When the gas-phase reaction AlCl2(StBu) → AlCl2(SH) + Me2C=CH2 is calculated with ωB97M(2)//PBE0-D3(BJ) (remark: not checked against measurements), the ΔH^‡(298 K), single step is 208.9 kJ mol⁻¹. We ran r2SCAN ΔSCF on r2SCAN+rVV10 geometries on a Zr atom (bonded to 4 Cl, and to Ru of the surface) of intact adsorbed ZrCl4 on clean RuAl(110) (1.00 nm⁻² coverage) (remark: not checked against measurements; less sure for a transition metal in a compound) and found that its ΔE<sub>B</sub>(Zr 3d5/2) relative to Zr bound to 4 Cl in ZrCl<sub>4</sub>(g), with the adsorbate-free work function φ added to the Fermi-referenced E<sub>B</sub> is -4.40 eV, its initial-state Zr 3d5/2 binding energy shift (vs. Zr bound to 4 Cl in gaseous ZrCl<sub>4</sub>, work function of the adsorbate-free surface added) is -1.28 eV and its Zr 3d5/2 binding-energy shift due to final-state effects, relative to zirconium bonded to 4 chlorine atoms in gaseous ZrCl<sub>4</sub>, after adding the work function of the surface without adsorbates is -3.12 eV. When a free-standing 1.34 nm thick (110) film of Mo (Im-3m) (6 atomic layers, 300 K, current along [001]) is calculated with PBEsol on rescaled r2SCAN geometries (remark: not checked against measurements), the ballistic conductance per unit width is 24.9 G₀/nm, the ballistic conductance per unit area is 1.45 ×10¹⁵ S/m², the ballistic conductance per unit area relative to bulk is 1.11 and the σ/σ<sub>bulk</sub> in the constant relaxation time approximation with τ = τ<sub>bulk</sub> is 0.942. We ran transition-state theory on ωB97M-V//r2SCAN+rVV10 on the reaction O-H* + MoO2Cl2 → O-MoO2Cl* + HCl at a full inhibitor layer of trimethoxy(phenyl)silane (bound by SiPh(OMe)3 + H* → SiC8H11O2* + CH4O; 2.1 per nm²) on amorphous SiO<sub>2</sub> film surface with an areal OH density of 4.1/nm² (1.45 nm² supercell, gas pressure 10 Pa) (remark: not checked against measurements; one patch of a glass that a learned potential made; the slab has a lower form; with estimated vibrations) and found that its log10(net TOF / s⁻¹) at 250 °C, without competing reactions is 1.6, its log10(net TOF / s⁻¹) at 400 °C, without competing reactions is 1.0 and its log10(net TOF / s⁻¹) at 550 °C, without competing reactions is 0.7.